Computed values

In3O4 [Fd-3m] | HSE06 | formation energy: -1.42 eV/atom